With r2SCAN-D4//ωB97X-D3(BJ), we obtain for gaseous Mg(NMe2)(OH) (name: (dimethylamido)(hydroxo)magnesium) (remark: not checked against measurements; a structure keeps a stray imaginary mode) an adiabatic ionization energy of 7.14 eV. With B2GP-PLYP-D3(BJ)//ωB97X-D3(BJ), we obtain for gaseous SiH3O (name: siloxy radical) an adiabatic electron affinity of 3.20 eV. With r2SCAN on r2SCAN+rVV10 geometries, we obtain for a C atom (in C8H13HfO; bonded to 3 H and C) of the adsorbed product of the step O-H* + Hf(MeCp)2Me(OMe) → O-Hf(MeCp)Me(OMe)* + MeCpH on α-cristobalite SiO2(101) with 4.9 single silanols per nm² (coverage 0.61 per nm²) (remark: the product may have lower forms) a Bader charge of C (ground state) of 0.03 e, a Bader charge of C (with the core hole, counting its charge) of -1.12 e and an adsorbate's gain of Bader electrons with the core hole (which overstates the charge transfer) of 0.08. Calculations on BN(ads) → B(ads) + N(ads) on RuSi(110) (CsCl type, Ru/Si termination) with r2SCAN+rVV10//rev-vdW-DF2 (remark: the same calculation in rev-vdW-DF2 missed its lab check; the surface itself rearranges; only an estimate, as no saddle converged) yield an activation barrier from the adsorbed reactant of 1.55 eV. With HSE06 on r2SCAN geometries, we obtain for an O atom (bonded to 2 In and 1 Ga at 1.80 to 2.23 Å) in In-Ga-Zn oxide (amorphous, 4:1:1 metal atomic ratio) (melt-quench model no. 1, without defects) (remark: such values missed their lab check; a learned potential made the glass) a quadrupole coupling C_Q of ¹⁷O of 4.88 MHz. With rev-vdW-DF2, we obtain for the reaction NH3* → NH2* + H* on Rh(111) precovered with 1.3 acac per nm² (1.57 nm² cell, acac: acetylacetonate) (remark: this method missed its lab check on clean surfaces' barriers; the clean surface's cell may differ in width) an energy of the transition state less that on the clean surface, both relative to the gas of -0.10 eV. With r2SCAN-D4//ωB97X-D3(BJ), we obtain for Br atom elimination from SiH2Br2 upon gas-phase electron capture to leave the SiH2Br⁻ anion (remark: not checked against measurements) a thermochemical threshold energy at 0 K of 2.02 eV. With r²SCAN, we obtain for Au diffusion by exchange with a vacancy in HfN (Fm-3m) (substitutional on the Hf site, paired with V_Hf) a Bader charge of Au (at the transition state) of 0.01 e, a magnetic moment of Au (at the transition state) of 0.0 μB, a relaxation volume (at the transition state) of 8.4 Å³, a shortest Au-N distance (at the transition state) of 2.18 Å and a shortest Au-Hf distance (at the transition state) of 2.75 Å. With rev-vdW-DF2//r2SCAN+rVV10, we obtain for tetrakis(dimethylamido)hafnium adsorbed on a full inhibitor layer of 3-hexyne (bound by hexyne + H* → C6H11*; 2.5 per nm²), less one molecule per cell, on amorphous HfO2 with 6.7 OH per nm² (1.19 nm² cell) (remark: not checked against measurements; one patch of a glass that a learned potential made) a molecular adsorption energy (negative if bound) of -0.86 eV. Calculations on a surface Cu atom (bonded to 9 Cu, and to Si of the adsorbate; level with the adsorbate-free surface's top heavy atom; one of 2 alike) beside reacted SiH2I2 (split into H2ISi (on Cu) and I (on Cu)) on adsorbate-free Cu (111) facet (surface coverage 1.14 nm⁻²) with r2SCAN+rVV10 (remark: other products may be lower) yield a shortest bond length Cu-Cu of 2.49 Å, a longest bond length Cu-Cu of 2.54 Å and a bond length Cu-Si (to the adsorbate) of 2.52 Å. With r2SCAN on r2SCAN+rVV10 geometries, we obtain for an N atom (in C6H18N3Sn; bonded to 2 C and Sn; one of 3 alike) of reacted Sn(NMe2)4 (split into C6H18N3Sn (on Si) and C2H6N (on Si)) on silicon (100) surface in the 2×1 reconstruction with one hydrogen atom bonded to each dimer atom (surface coverage 0.85 nm⁻²) (remark: other products may be lower) a Bader charge of N (ground state) of -1.20 e, a Bader charge of N (with the core hole, counting its charge) of -1.17 e, an adsorbate's gain of Bader electrons with the core hole (which overstates the charge transfer) of 0.33 and a range of the initial-state N 1s shifts over the like atoms (highest less lowest) of 0.33 eV. Calculations on the gas-phase reaction NHCl2 → NHCl + Cl with a collision-limit estimate on ωB97M(2)//PBE0-D3(BJ) (remark: not checked against measurements) yield a log10 of an upper bound on the high-pressure rate constant in s⁻¹ (200 °C) of -5.1, a log10 of an upper bound on the high-pressure rate constant in s⁻¹ (300 °C) of -1.3 and a log10 of an upper bound on the high-pressure rate constant in s⁻¹ (400 °C) of 1.4.